Simulation summary

formula & symmetry & method & result \\
\hline
La4MgO6Te & P4/mmm & DFT (r2SCAN) & electrons' least distance to the next band, among the states near their edge 0.71 eV; holes' least distance to the next band, among the states near their edge 0.00 eV; distance from the electrons' edge to the other spin's 0.00 eV; distance from the holes' edge to the other spin's 0.00 eV \\
Ge$_2$HBr·2H$_2$O & Cm, monoclinic & r²SCAN+rVV10 & electrons' least distance to the next band, among the states near their edge 2.17 eV; holes' least distance to the next band, among the states near their edge 0.01 eV; mean electron mass within the layers 0.06 mₑ \\
NaTiON & Pmmn, orthorhombic & DFT (r2SCAN) & electrons' least distance to the next band, among the states near their edge 1.92 eV; holes' least distance to the next band, among the states near their edge 1.09 eV; mean mass of the heavier carrier 0.33 mₑ \\
ordered ZrNI$_{0.5}$Cl$_{0.5}$ & R3m, rhombohedral & r²SCAN+rVV10 & electrons' least distance to the next band, among the states near their edge 1.17 eV; holes' least distance to the next band, among the states near their edge 0.00 eV; mean hole mass within the layers 0.46 mₑ \\